Simulation summary

* MeOH adsorbed on Si(100)-(2×1), with one Cl on each dimer atom, molecularly adsorbed at 0.85 per nm²: r2SCAN+rVV10 (remark: not checked against measurements) adsorbate binding energy E_b (more negative = stronger binding) -0.23 eV
* surface reaction BH2N(C(CH3)(NCH3))(CH3)(ads) → BHN(C(CH3)(NCH3))(CH3)(ads) + H(ads) on Ru(0001): RPBE//rev-vdW-DF2 (remark: not checked against measurements) reaction energy with each species adsorbed separately -0.12 eV
* hydroxylated m-ZrO2(-111) with 4.5 bridging OH/nm², reaction O-H* + Hf(NO3)4 → O-Hf(NO3)3* + HNO3, 1.33 nm² periodic slab model: ωB97M-V//r2SCAN+rVV10 (remark: not checked against measurements) ΔE_r for forming the adsorbed products from the non-interacting reactants -2.19 eV, ΔE_r for non-interacting reactants going to non-interacting products -1.10 eV, reaction energy from the separated reactants to the separated products, with the surface annealed -1.63 eV, ΔE_des (gaseous product) 1.08 eV
* BCl2 adsorbed on hydroxylated α-Al2O3(0001), with 15.3 bridging OH per nm², coverage 0.73 per nm², intact: r2SCAN+rVV10 energy cost of deforming the surface to its adsorbed geometry 0.91 eV, adsorbate distortion energy 0.47 eV, interaction energy of the deformed adsorbate and surface -3.11 eV, change in nonlocal dispersion energy on adsorption -0.27 eV, ZPE change on adsorption 0.06 eV, highest harmonic wavenumber of the adsorbate 962 cm-1
* CoAl(001)/BaTiO3(001)/CoAl(001) capacitor (P4mm film, Co-terminated electrodes) under short-circuit boundary conditions, 16 cation planes thick, ending in TiO2 below and BaO above, CsCl-type CoAl strained to fit the film, abrupt single-domain model, polarized toward the top interface: r2SCAN+rVV10 (remark: not checked against measurements) out-of-plane strain at the film centre with respect to bulk constrained to the same in-plane lattice -0.7 %, mean cation–anion relative polar displacement along the plane normal in the bulk 0.14 Å
* Ba-doped polar orthorhombic ZrO2 (Pca2₁) with Ba on 6.25% of cation sites and charge-compensating vacancies on 3.12% of O sites, unstressed, disorder represented by a single Zr30Ba2O62 quasirandom cell: LDA (remark: not checked against measurements) bulk modulus (Voigt–Reuss–Hill average) 189 GPa, polycrystalline shear modulus in the Hill approximation 94 GPa
* non-crystalline InGaZnO4, In atom (bonded to 5 O at 2.08 to 2.27 Å), pristine, quenched model 3: r2SCAN with semicore states (remark: such values missed their lab check, which had only other elements; a learned potential made the glass) C_Q(¹¹⁵In) -183 MHz
* Zn at the Σ3 (110) twist grain boundary in bcc Mo, one solute atom per 0.84 nm²: r2SCAN (remark: only its sign was checked against measurements) Rice-Wang change in work of separation per solute atom, solute at its most stable site on either fracture surface (negative if embrittling) -0.88 eV, ΔW_sep (solute at its lowest-energy fracture-surface site) -0.17 J m⁻²
* monolayer WSe2 with an adsorbed Ni_5 cluster, lowest in energy among the flat-lying isomers: r2SCAN+rVV10 (remark: the flat form isn't level) closest Ni···Ni contact within the cluster 2.28 Å, closest contact with a surface Se atom 2.18 Å, sum of the Bader charges of the cluster atoms 0.61 e, net Hirshfeld spin moment of the cluster 2.1 Bohr magnetons, cluster adhesion energy referenced to the unrelaxed gas-phase cluster in its supported shape (positive means bound) 4.52 eV
* bare β-Si3N4(10-10) slab, etch step *NH + HBr(g) → Br (on 1 Si) + *NH-H (HBr splitting its H-Br bond; once the site has reacted with 1 HBr), lateral cell size: 1.32 nm²: HSE06-D3(BJ)//r2SCAN+rVV10 (remark: not checked against measurements; other bonds change too) energy change on forming the product from the separated reactants -4.18 eV
* gaseous 1-C4F8, name: octafluoro-1-butene: r2SCAN-D4//ωB97X-D3(BJ) (remark: not checked against measurements) vertical detachment energy of the anion 2.09 eV
* one Sc atom on free-standing monolayer 1H-WSe2 with one W vacancy, where it lands from above, in a periodic sheet of 80 atoms: r2SCAN+rVV10 highest occupied eigenvalue aligned to the electrostatic vacuum potential on the atom's side -4.44 eV, energy of the lowest unoccupied state referenced to the atom-side vacuum level -3.96 eV
* 4H-SiC [P63mc], Si on C's site next to interstitial O, 4H polytype, charge 0, C1 symmetry: PBEsol at r2SCAN's lattice (remark: the structure changed as it relaxed) average O–Si bond length over 2 bonds to the defect O 1.621 Å, defect bond length d_Si-O (2nd shortest) 1.637 Å
* gas-phase dissociative ionization e⁻ + Mo(NMe2)2 → Mo(NMe2) + NMe2⁺ + 2 e⁻: r2SCAN-D4//ωB97X-D3(BJ) (remark: not checked against measurements; a ground state's spin is unsure; the ion is taken intact, though it has a lower isomer) reaction threshold energy from thermochemistry at 0 K 11.63 eV
* NiAl(110) (clean surface), C atom (in CH3; bonded to 3 H, and to Al and 2 Ni of the surface) of reacted ZnMe2 (split into CH3Zn (on Al and Ni) and CH3 (on Al and Ni)), surface coverage 1.08 nm⁻²: RPBE ΔSCF on r2SCAN+rVV10 geometries (remark: not checked against measurements; other products may be lower) core-level C 1s binding-energy shift (relative to C bonded to 3 H and Zn in gaseous ZnMe2, after adding the adsorbate-free surface's work function) -0.84 eV
* H/Pd(111) with 7.6 H atoms nm⁻² adsorbed on the originally clean surface, in-plane supercell area: 0.79 nm2: r2SCAN+rVV10 (remark: from a provisional projection; its electronic state is in doubt; r2SCAN+rVV10's magnetism here may be an artefact) average back-bond ICOHP to Pd before surface modification (bonds that stay intact, surface Pd that receives 1 added H) -0.91 eV, final-state average ICOHP of the unbroken back bonds to Pd of surface Pd atoms having 1 added H neighbors -0.85 eV
* SiCl2SiCl3* → SiCl3* + SiCl2* on Si-terminated IrSi(011) (lattice parameters b < a < c): optB88-vdW//rev-vdW-DF2 (remark: the same calculation in rev-vdW-DF2 missed its lab check; the barrier may be too low, as DFT didn't follow the whole path) forward barrier E_a,fwd, referenced to the adsorbed reactant 0.32 eV
* wurtzite AlN [P63mc], vacancy of Al, charge 0, spin 3/2, about C3v symmetry, nucleus: N with 3 Al at 1.86 Å, 3.36 Å from the atom with the most spin: HSE06 ¹⁴N principal hyperfine coupling constant (smallest in magnitude) 1.60 MHz, ¹⁴N HFC principal value A_ii (second largest in magnitude) 1.60 MHz, A(¹⁴N) principal value (largest in magnitude) 27.2 MHz, core polarisation term of the ¹⁴N isotropic HFCC -8.70 MHz
* isolated system of one neutral technetium atom and one neutral cesium atom, state: lowest found, energy reference: free atoms: scalar-relativistic Hartree-Fock (remark: not checked against measurements) pair potential V(r) at r = 0.35 Å 8882.0 eV, pair potential V(r) at r = 0.4 Å 6134.2 eV, pair potential V(r) at r = 0.45 Å 4432.8 eV, pair potential V(r) at r = 0.5 Å 3299.5 eV, pair potential V(r) at r = 0.6 Å 1891.8 eV, pair potential V(r) at r = 0.7 Å 1100.5 eV
* the gas-phase dissociative electron attachment e⁻ + Ir(NH2) → Ir + NH2⁻: r2SCAN-D4//ωB97X-D3(BJ) (remark: not checked against measurements) reaction threshold energy from thermochemistry at 0 K 2.67 eV
* CoCp(CO)2 adsorbed on amorphous SiO2 with 4.1 OH per nm², coverage 0.69 per nm², intact: r2SCAN+rVV10 (remark: one small patch, and a learned potential made the glass; the surface is metastable, as it has a lower form) sum of the net atomic Bader charges over the adsorbate 0.05 e, vacuum level shift upon adsorption 0.14 eV
* interstitial H near the interface of pseudomorphic Al0.25Ga0.75N on GaN(0001), 2.5 Å into the Al0.25Ga0.75N from interface 1, the Ga face, (0001), of GaN against Al0.25Ga0.75N, bonded to 1 Ga + 1 N at charge +1, bonded to 1 Al + 2 Ga at charge -1: HISS (remark: one site in one model; its depth differs with its charge; the same calculation in HSE06 missed its lab check) U_eff = E(q+1) + E(q−1) − 2E(q) at q = 0 -1.85 eV
* wurtzite GaN doped with 4.17% B on the cation sites, fully relaxed, one Ga46B2N48 SQS, uniform switching through the layered hexagonal (P6_3/mmc) structure: HSE06 on r2SCAN+rVV10 geometries computed E_g (at the transition state) 2.95 eV
* tetragonal CaPtAs [I4_1md, #109], crystal structure from r2SCAN: HSE06 + Boltzmann transport with a constant mean free path (remark: the same calculation in r2SCAN missed its lab check; so anisotropic that a polycrystal's value can lie far from the mean) apparent carrier conc. n_Hall at 295 K (from magnitude of avg. R_H) 1.54 ×10²² cm⁻³, μ_H(295 K) per nm of mean free path 1.69 cm²/(V s)